Crystal  Theory  Remark  Result
Al0.0625Ga0.9375N/In0.1875Al0.8125N on GaN(0001)  HSE06 + SOC  -  band offset CBM(In0.1875Al0.8125N) − CBM(Al0.0625Ga0.9375N) 0.236 eV; calculated Eg(Al0.0625Ga0.9375N) 3.346 eV; calculated Eg(In0.1875Al0.8125N) 3.668 eV
AgMg(110) on MgSiN2(100) (β-NaFeO2 structure)  r2SCAN+rVV10 with HSE06 band edges  -  electron Schottky barrier 3.32 eV
amorphous Nb0.7Hf0.3O2.01N0.22 on GaN  r2SCAN with hybrid band edges  a learned potential made the glass; this method failed a lab check: barrier for electrons  conduction band offset (Nb0.7Hf0.3O2.01N0.22 relative to GaN) 0.819 eV
rhombohedral KPrS2(10-14) covered by antifluorite Na2Te(110)  r2SCAN+rVV10 with HSE06 band edges  4f levels left out  band offset VBM(Na2Te) − VBM(KPrS2) 0.49 eV; band offset CBM(Na2Te) − CBM(KPrS2) 0.13 eV
rhombohedral IrF3(10-11) covered by rock-salt CdO(100)  r2SCAN+rVV10 with HSE06 band edges  -  band offset VBM(CdO) − VBM(IrF3) -0.54 eV; band offset CBM(CdO) − CBM(IrF3) -2.90 eV
tetragonal BaNb7O9(001) on a cubic ScS(100) substrate  r2SCAN+rVV10  -  work of separation per unit area 1.23 J/m2; smallest cross-interface atomic separation 2.16 Å; contact potential difference V_CPD 0.13 eV
CaGe2 on F-terminated diamond(110)  DFT-r2SCAN  -  specific interface energy γi -7.44 J/m2
Fd-3m YNi2(111) on P-3m1 BaMg2Sb2(0001)  r2SCAN+rVV10  -  smallest cross-interface atomic separation 2.48 Å; interface dipole potential 0.40 eV
cubic Tl2PtCl6(100) on a cubic PbSe(100) substrate  r2SCAN+rVV10  -  work of separation per unit area 0.24 J/m2; smallest cross-interface atomic separation 3.43 Å; interface dipole potential 0.14 eV
hexagonal Mo2GaC(10-10)/tetragonal CdSnAs2(101)  r2SCAN+rVV10 with HSE06 band edges  this method failed a lab check: a barrier's change between two metals on one substrate  electron Schottky barrier -0.08 eV; hole Schottky barrier 0.27 eV
Pm-3m NiAl(110) on P21/m Bi2In4S9(001)  r2SCAN+rVV10  -  smallest cross-interface atomic separation 2.35 Å; interface dipole potential 0.25 eV
trigonal Ge2Sb2Te5(0001) covered by hexagonal Si3N4(10-10)  r2SCAN+rVV10 with HSE06 band edges  -  band offset VBM(Si3N4) − VBM(Ge2Sb2Te5) -1.85 eV; band offset CBM(Si3N4) − CBM(Ge2Sb2Te5) 3.60 eV
crystalline W3HfC4 on a-HfSiO4, interfacial oxygen 2 nm⁻²  DFT-r2SCAN  a learned potential made the glass; this method failed its lab check  Φm,eff 5.185 eV
IrGe on AlGaAs2(001)  r2SCAN with HSE06 band edges  this method failed a lab check: a barrier's change between two contacts on one III–V crystal; this method failed a lab check: a barrier's change between two nitrides or other such compounds on Si or Ge  electron Schottky barrier 1.00 eV; hole Schottky barrier 0.74 eV
Ca3Au on GaN(10-10)  DFT-r2SCAN  -  specific interface energy γi 0.13 J/m2
F-43m CdS(111)A on R-3m Bi2Se3(0001)  r2SCAN+rVV10  -  work of separation per unit area 0.38 J/m2; smallest cross-interface atomic separation 2.98 Å; interface dipole potential 0.40 eV